Q: What does DFT-HSE06 give for the (100) facet of cesium lithium magnesium sulfide (CsLiMgS2) (I-4m2) (4.2 Å thick layer)?
A: The mean NN distance is 2.554 Å, the slab thickness between the outermost nuclei is 4.370 Å and the min. internuclear distance is 2.328 Å.